Computed values

Q: What does r²SCAN+rVV10 give for the (110) surface of potassium metagallate (KGaO<sub>2</sub>) (I-42d) (against: CdTe)?
A: The semilocal ionisation energy is 5.93 eV and the semilocal electron affinity is 2.31 eV.

Q: What does r²SCAN+rVV10 give for the (01-12) surface of PrCs<sub>2</sub>Te<sub>2</sub>I (P-3m1) (against: GaAs) (remark: 4f levels left out)?
A: The semilocal ionisation energy is 4.54 eV and the semilocal electron affinity is 2.70 eV.

Task: estimate the r2SCAN meta-GGA result for the (010) surface of LiGaTe2 (Pna21) (against: water).
Answer: semilocal ionisation energy 5.68 eV and semilocal electron affinity 3.68 eV

Task: estimate the r²SCAN+rVV10 result for the (101) surface of Al<sub>2</sub>Ba<sub>6</sub>O<sub>9</sub> (I4/m).
Answer: semilocal ionisation energy 4.42 eV and semilocal electron affinity 1.52 eV

Task: estimate the r²SCAN+rVV10 result for the (100) surface of HgF<sub>2</sub>·H<sub>2</sub>O (P2<sub>1</sub>/c).
Answer: semilocal ionisation energy 8.23 eV and semilocal electron affinity 6.51 eV

Q: What does r²SCAN+rVV10 give for the (10-14) surface of TlInB<sub>2</sub>O<sub>6</sub> (R-3)?
A: The semilocal ionisation energy is 7.45 eV and the semilocal electron affinity is 5.27 eV.

Q: What does r²SCAN+rVV10 give for the (10-10) surface of wurtzite beryllium telluride (P6<sub>3</sub>mc) (atoms: as cut)?
A: The semilocal ionisation energy is 4.96 eV and the semilocal electron affinity is 2.45 eV.

Task: estimate the r²SCAN+rVV10 result for the (010) surface of GaNaK<sub>2</sub>As<sub>2</sub> (Ibam).
Answer: semilocal ionisation energy 2.30 eV and semilocal electron affinity 0.70 eV

Task: estimate the r²SCAN+rVV10 result for the (0001) surface of Lu<sub>2</sub>YO<sub>4</sub>HSe (R-3m).
Answer: semilocal ionisation energy 2.05 eV and semilocal electron affinity -0.13 eV

Task: estimate the r²SCAN+rVV10 result for the (0001) surface of NaLaSi2Te2O12 (P312).
Answer: semilocal ionisation energy 6.54 eV and semilocal electron affinity 2.41 eV

Q: What does r²SCAN+rVV10 give for the (10-2) surface of HgZn3O4 (C2)?
A: The semilocal ionisation energy is 6.15 eV and the semilocal electron affinity is 5.12 eV.

Task: estimate the r²SCAN+rVV10 result for the (001) surface of RhAcO<sub>3</sub> (Pnma) (remark: about 1.1 eV less on a face of like energy).
Answer: semilocal ionisation energy 4.58 eV and semilocal electron affinity 3.88 eV

Q: What does r²SCAN+rVV10 give for the (010) surface of ordered Na<sub>0.25</sub>Li<sub>1.75</sub>ZnGeSe<sub>2</sub>S<sub>2</sub> (P1) (against: water) (remark: from the mean of two faces 0.6 eV apart)?
A: The semilocal ionisation energy is 5.69 eV and the semilocal electron affinity is 3.35 eV.

Q: What does r2SCAN meta-GGA give for the (010) surface of Al<sub>4</sub>Bi<sub>2</sub>O<sub>9</sub> (Pbam)?
A: The semilocal ionisation energy is 5.84 eV and the semilocal electron affinity is 2.53 eV.

Q: What does r²SCAN+rVV10 give for the (110) surface of thortveitite-type indium germanate (C2/m)?
A: The semilocal ionisation energy is 8.00 eV and the semilocal electron affinity is 5.23 eV.

Task: estimate the r²SCAN+rVV10 result for the (001) surface of AlInLuTl<sub>3</sub>Cl<sub>18</sub> (P2<sub>1</sub>2<sub>1</sub>2).
Answer: semilocal ionisation energy 8.61 eV and semilocal electron affinity 6.97 eV

Q: What does r2SCAN meta-GGA give for the (010) surface of MgNd<sub>2</sub>GeO<sub>6</sub> (P2<sub>1</sub>/c) (against: GaAs) (remark: 4f levels left out)?
A: The semilocal ionisation energy is 6.97 eV and the semilocal electron affinity is 1.41 eV.

Q: What does r²SCAN+rVV10 give for the (10-14) surface of NaLuTe2 (R-3m) (remark: about 1.9 eV less on a face of like energy)?
A: The semilocal ionisation energy is 4.90 eV and the semilocal electron affinity is 3.39 eV.

Task: estimate the r²SCAN+rVV10 result for the (010) surface of PbBiGaHf2Ti3O16 (P-1).
Answer: semilocal ionisation energy 8.19 eV and semilocal electron affinity 6.07 eV

Q: What does r²SCAN+rVV10 give for the (0001) surface of WV<sub>2</sub>O<sub>8</sub> (P-3m1)?
A: The semilocal ionisation energy is 9.10 eV and the semilocal electron affinity is 7.00 eV.

Q: What does r²SCAN+rVV10 give for the (101) surface of Rb2MgSiTe2Se2 (P21212)?
A: The semilocal ionisation energy is 4.02 eV and the semilocal electron affinity is 1.75 eV.

Q: What does r2SCAN meta-GGA give for the (001) surface of Cs3Pb4CuF12 (I-42m) (remark: a learned potential puts a cut that couldn't be used 0.08 J/m² lower; the crystal distorts in a learned potential)?
A: The semilocal ionisation energy is 3.42 eV and the semilocal electron affinity is 2.38 eV.

Task: estimate the r²SCAN+rVV10 result for the (10-1) surface of BiNaK<sub>2</sub>O<sub>4</sub> (P2/c) (against: water).
Answer: semilocal ionisation energy 4.71 eV and semilocal electron affinity 3.06 eV

Task: estimate the r²SCAN+rVV10 result for the (111) surface of LiGeSeS (P-1) (against: water).
Answer: semilocal ionisation energy 5.21 eV and semilocal electron affinity 3.37 eV

Task: estimate the r²SCAN+rVV10 result for the (101) surface of sodium perrhenate (NaReO<sub>4</sub>) (I4<sub>1</sub>/a) (remark: about 1.1 eV more on a face of like energy).
Answer: semilocal ionisation energy 7.31 eV and semilocal electron affinity 3.34 eV

Task: estimate the r²SCAN+rVV10 result for the (110) surface of Rb<sub>3</sub>HTe (Pm-3m) (atoms: as cut).
Answer: semilocal ionisation energy 2.13 eV and semilocal electron affinity -1.07 eV

Task: estimate the r²SCAN+rVV10 result for the (010) surface of CuCrO4 (Cmcm).
Answer: semilocal ionisation energy 7.73 eV and semilocal electron affinity 7.11 eV

Q: What does r2SCAN meta-GGA give for the (10-14) surface of YScB<sub>2</sub>O<sub>6</sub> (R-3) (remark: about 0.9 eV more on a face of like energy)?
A: The semilocal ionisation energy is 7.15 eV and the semilocal electron affinity is 1.99 eV.

Task: estimate the r²SCAN+rVV10 result for the (0001) surface of CaCsGeTe<sub>3</sub> (P-31m).
Answer: semilocal ionisation energy 2.51 eV and semilocal electron affinity 0.68 eV

Q: What does r²SCAN+rVV10 give for the (130) surface of SnTiPbO<sub>6</sub> (Pca2<sub>1</sub>)?
A: The semilocal ionisation energy is 7.68 eV and the semilocal electron affinity is 6.02 eV.

Task: estimate the r²SCAN+rVV10 result for the (001) surface of HfBaN<sub>2</sub> (P4/nmm).
Answer: semilocal ionisation energy 2.15 eV and semilocal electron affinity 0.54 eV

Task: estimate the r2SCAN meta-GGA result for the (010) surface of calcium scandate (CaSc<sub>2</sub>O<sub>4</sub>) (Pnma) (atoms: as cut).
Answer: semilocal ionisation energy 4.96 eV and semilocal electron affinity 0.93 eV